Task: estimate the DFT-r2SCAN result for NbCa2N3(001) surface [C2/c] (thickness t = 7.9 Å).
Answer: specific surface energy 1.5 J/m2

Q: What does DFT-HSE06 give for MgSc3Ni2 [P4/mmm]?
A: The DOS within ~0.2 eV of E_F is 0.525 states/eV per atom.

Task: estimate the mBEEF result for Zn2PAt [I-42d].
Answer: computed band gap E_g 1.7 eV

Q: What does DFT (LDA) give for a 2D form of ScBiTe3 [R3m] (layer count 2) (remark: doubtful: the gap is so narrow that the bands may be crossed or inverted)?
A: The computed direct gap E_g,dir is 0.263 eV.

Task: estimate the DFT-PBEsol result for SnCo3Nb2(10-10) surface [P6_3/mmc] (thickness t = 4.3 Å).
Answer: E_vac − E_F 4.4 eV

Task: estimate the DFT-HSE06 result for neutral N at an interstitial site (N_i) in Pd3PtSr2Si4 [C222] (30-atom host supercell, chemical potentials taken from the elemental phases) (remark: doubtful: it includes the strain energy of another functional's geometry).
Answer: defect formation enthalpy ΔH_f 0.2 eV

Q: What does r²SCAN+rVV10 give for a neutral Sc vacancy in Ba2ScFeO6 [Fm-3m] (40-atom cell, from the pure elements) (remark: not the ground state)?
A: The defect formation enthalpy ΔH_f is 12.6 eV.

Task: estimate the DFT-PBEsol result for a (101) film of Sr2Sb2Te (about 12 Å thick (on the ordered crystal's own axes), with Bi for the outermost Sb).
Answer: ionization potential (IP) 2.6 eV

Task: estimate the PET-OMAD-S (machine-learned potential) result for a neutral Ga vacancy in Sc3ZnGa2 [P4/mmm] (24-atom cell, from the pure elements).
Answer: defect formation enthalpy ΔH_f 1.7 eV

Task: estimate the DFT (LDA) result for a neutral Se-on-Pb antisite (SePb) in PbLi2GeSe4 [I-42m] (32-atom host supercell, chemical potentials taken from the elemental phases) (remark: doubtful: it includes the strain energy of another functional's geometry).
Answer: defect formation enthalpy ΔH_f 1.8 eV

Q: What does MACE-MPA-0 (machine-learned potential) give for Ru-site Co (CoRu) in AlRu2Nb [Fm-3m] (1 out of 16)?
A: The energy of substitution is 0.7 eV.

Task: estimate the DFT-r2SCAN result for a neutral Ge-on-Se antisite (GeSe) (site 3 of 5) in SnGe5SSe5 [Pm] (24 atoms per supercell).
Answer: average nearest-neighbor outward relaxation at the defect site -0.110 Å and displacement d_max of the most displaced host atom 0.176 Å